With rev-vdW-DF2, we obtain for dissociative splitting of Si2(ads) to 2 Si(ads) over Al-terminated RuAl (100) (remark: not checked against measurements) a ΔrE for separately adsorbed species of 0.11 eV.

With HSE06 (relaxed in HSE06), we obtain for substitutional Cl at the O site in low-density amorphous InGaZnO4 (ρ = 5.24 g/cm³) (O site, originally CN = 4 with r(O–Zn) = 2.02, 2.04 Å and r(O–In) = 2.22, 2.23 Å, EC − EF = 0, w.r.t. ½Cl2 and ½O2) (remark: a learned potential made the glass; not checked against measurements; one site in one model) a defect formation energy E^f[X^q] for q = +1 of 1.23 eV and a defect formation energy E^f[X^q] for q = -1 of 2.33 eV.

With hybrid DFT (HSE06), we obtain for the carbon-nitrogen pair (CSi–NO) in low quartz (SiO2) (charge 0, spin 1/2, about C1 symmetry, nucleus: O with 1 C at 1.39 Å and 1 Si at 1.64 Å, 2.29 Å from the atom with the most spin) a smallest-magnitude principal value of the ¹⁷O hyperfine tensor of 3.55 MHz, an intermediate-magnitude principal value of the ¹⁷O hyperfine tensor of 4.11 MHz, a ¹⁷O A-tensor eigenvalue of largest magnitude of -15.8 MHz and a core-polarization contribution to the ¹⁷O isotropic hyperfine coupling constant of 5.00 MHz.

With PBEsol on HSE06 geometries, we obtain for arsenic substituting for oxygen (AsO) in monoclinic ZrO2 (charge +2, spin 1/2, on the O site with 3 Zr at a mean 2.09 Å, about C1 symmetry, nucleus: O with 4 Zr at 2.14 to 2.31 Å, 2.81 Å from the atom with the most spin) (remark: this charge is never the stable one) a ¹⁷O isotropic hyperfine coupling constant of -14.4 MHz, a ¹⁷O anisotropic hfi parameter (A∥ − a)/2 of -6.15 MHz, a quadrupolar coupling constant χ of oxygen-17 of 0.69 MHz and a spin-up minus spin-down electron count in the atom's Voronoi cell of 0.047 electrons.

With LC-ωPBE-D3(BJ)/SMD//B3LYP-D4 with no outer waters, we obtain for the aqueous equilibrium [Fe(H2O)6]³⁺ + C2O4²⁻ ⇌ [Fe(C2O4)(H2O)4]⁺ + 2 H2O (ligand, in any protonation state: oxalate) (remark: the same calculation in ωB97M-V/SMD missed its lab check; the method's mean absolute error on like measurements is 8.8 log units) a base-10 logarithm of the binding constant K at 25 °C of 26.8.

With transition-state theory on r2SCAN+rVV10, we obtain for the reaction O-H* + Ti(OiPr)4 → O-Ti(OiPr)3* + iPrOH (first ligand exchange) on amorphous HfO2 with 6.7 OH per nm² (1.19 nm² cell) (remark: this method missed its lab check on barriers; crowded by its periodic images; one patch of a glass that a learned potential made; the products lie above the transition state) a log10[k(100 °C)/s⁻¹], starting from the adsorbed state of 7.1, a log10[k(200 °C)/s⁻¹], starting from the adsorbed state of 8.2, a log10[k(300 °C)/s⁻¹], starting from the adsorbed state of 8.9 and a log10[k(400 °C)/s⁻¹], starting from the adsorbed state of 9.4.

Calculations on an isolated Rh atom on 2×1-reconstructed Si(100) with each dimer atom capped by one Cl with r2SCAN+rVV10 (remark: this method missed its lab check on metal adatoms; the adatom is metastable, as it's lower once it enters or rearranges the surface; it lies within the top layers, so is no ordinary adatom) yield an E_ads (vs. isolated atom, negative = bound) of -4.696 eV.

With DFT (r2SCAN), we obtain for an In atom (neighbours O at 2.07, 2.11, 2.11, 2.14 and 2.44 Å; nearest metal Zn at 2.93 Å; 4.7 Å from the defect) at an O vacancy (charge +1; the missing O was bonded to 2 In and 1 Zn; nearest metals Zn at 1.8 Å, In at 2.2 Å, In at 2.3 Å, Zn at 3.2 Å and Zn at 3.3 Å) in amorphous In-Zn oxide (In:Zn = 1:3) (remark: not checked against measurements; a learned potential made the glass; it may ionize in a larger cell; this method's Ga and In couplings were 30 to 70% too small in two measured radicals; the isotropic part lacks core polarization; this form is never the stable one in HSE06) an isotropic ¹¹⁵In HFCC of 195 MHz, an A_min(¹¹⁵In) (hyperfine principal value of smallest magnitude) of 191 MHz, a ¹¹⁵In HFCC (intermediate-magnitude principal component) of 191 MHz and a ¹¹⁵In hyperfine coupling tensor principal component (largest in magnitude) of 203 MHz.

Calculations on CH3C(O)2CHC(CH3)O* → acac* + O* on the Ru(0001) surface (acac: acetylacetonate) with harmonic transition-state theory on optB88-vdW//rev-vdW-DF2 (remark: the same calculation in rev-vdW-DF2 missed its lab check on barriers) yield a base-10 logarithm of the forward reaction rate constant in s⁻¹ at 200 °C of 11.6, a base-10 logarithm of the forward reaction rate constant in s⁻¹ at 300 °C of 12.0, a base-10 logarithm of the forward reaction rate constant in s⁻¹ at 400 °C of 12.2 and a log10(k_rev/s⁻¹) at 300 °C, per site at unit coverages of 1.7.

With PBEsol on r2SCAN geometries, we obtain for an extra K atom in amorphous Ta2O5 (Fermi level at mid-gap) (remark: not checked against measurements; a learned potential made the glass) a thermodynamically stable charge state of 1 e.

Calculations on tin substituting for carbon (SnC) in 3C-SiC with r2SCAN with HSE06 band edges yield a zero-phonon line for hole capture in charge state 0 of 1.12 eV, a relaxation energy E_rel (hole capture, initial charge 0) of 0.31 eV, a mean energy of the phonons coupled to hole capture by a centre of charge 0 of 79 meV, a lower limit of the Huang-Rhys parameter for hole capture at q = 0 of 4.0, a classical barrier for nonradiative hole capture in charge state 0 of 0.52 eV and a full width at half maximum of the emission band at 300 K for hole capture at charge 0 of 0.39 eV.

Calculations on surface decomposition of SiCl2I2* to SiClI2* + Cl* on the Si termination of tetragonal-phase WSi2(112) with harmonic transition-state theory on RPBE//rev-vdW-DF2 (remark: an adsorbate has partly split; further bonds break past the saddle) yield a base-10 logarithm of the forward reaction rate constant in s⁻¹ at 200 °C of 4.0, a base-10 logarithm of the forward reaction rate constant in s⁻¹ at 300 °C of 5.5 and a base-10 logarithm of the forward reaction rate constant in s⁻¹ at 400 °C of 6.6.

With hybrid DFT (HSE06), we obtain for cadmium substituting for aluminum (CdAl) in wurtzite AlN in P63mc (remark: not checked against measurements) a free-to-bound emission linewidth at 300 K (electron capture in charge state 0) of 0.54 eV.

Calculations on the reaction O-H* + Ru(dmbd)(CO)3 → O-Ru(CO)3(dmbd·H)* (Ru(dmbd)(CO)3 = tricarbonyl(2,3-dimethylbutadiene)ruthenium) on amorphous Ta2O5 with 4.7 OH/nm² (surface cell area 1.27 nm², p = 10 Pa) with transition-state theory on ωB97M-V//r2SCAN+rVV10 (remark: r2SCAN+rVV10 missed its lab check on sticking probabilities; a lower path may exist; one patch of a glass that a learned potential made; the slab has a lower form) yield an activation energy for reaction out of the adsorbed state from the Arrhenius equation at 250 °C of 0.84 eV, a log10(k/s⁻¹) from the adsorbed state at 250 °C of 3.8, a log10 kr (reverse reaction, kr in s⁻¹) at 250 °C of 4.4 and a log₁₀ of the forward reaction rate per surface site (s⁻¹) at 250 °C, back reaction ignored of 0.2.

With optB88-vdW//rev-vdW-DF2, we obtain for the surface reaction cyclo[CH2CH2CH2CH2CH2CH2CH2CH](ads) → cyclo[CH2CH2CH2CH2CH2CH2CHCH](ads) + H(ads) on Rh(211) (remark: not checked against measurements) a ΔrE for separately adsorbed species of -0.58 eV.

Calculations on the Σ11 (113)[1-10] symmetric tilt grain boundary in fcc Ir (pulled along its normal at 0 K with the lateral lattice held, 22-site bicrystal 2.7 Å across at its narrowest with boundaries 13 Å apart, 450 eV cutoff) with DFT (r2SCAN) (remark: not checked against measurements; usually a few % past an instability) yield a theoretical tensile strength from the maximum of the normal stress–strain curve of 36.6 GPa.